We ran r2SCAN+rVV10 on Mo3 Se2 Te6 W1 (P3m1) and found that its ΔHf is -0.34 eV atom⁻¹.

When H1 Np1 P1 Pt1 (P3m1) is calculated with DFT-r2SCAN, the real part of the dielectric constant at a wavelength of 633 nm is 4.8 and the Im(ε) at 633 nm is 12.

When Ta14Ni (P42/mnm) is calculated with DFT-r2SCAN, the ΔHf is -0.02 eV atom⁻¹.

When Ce1 Cl1 Mo1 O4 (Pc) is calculated with r2SCAN+U, the average QTAIM charge of Ce is 2.25 e, the average QTAIM charge of Mo is 2.84 e, the average QTAIM charge of O is -1.08 e and the average QTAIM charge of Cl is -0.75 e.

When MnFe3B4 (Pmm2) is calculated with DFT-r2SCAN, the average Bader volume of Mn is 8.6 Å3, the average Bader volume of Fe is 9.0 Å3 and the average Bader volume of B is 7.5 Å3.

When Rh4 Ti1 Zr3 (P4/mmm) is calculated with DFT-r2SCAN, the volume-normalised absorption cross-section of a small spherical particle in water over 400–700 nm is 15 μm²/μm³ and the volume-normalised absorption cross-section of a small spherical particle in water over 700–1350 nm is 5.6 μm²/μm³.

When DyFeO3 (Pnma) is calculated with r2SCAN+U (remark: 4f moments left out), the d ln μ/d ln V of the magnetic moment μ is 0.12 and the K is 197 GPa.

We ran r2SCAN shifted to the HSE06 gap on Cu1 F6 In1 Tl2 (Fm-3m) and found that its direct absorption coefficient at 589 nm is 0.00 per μm and its ideal PCE at 0.5 μm absorber thickness (direct transitions only) is 12.6 %.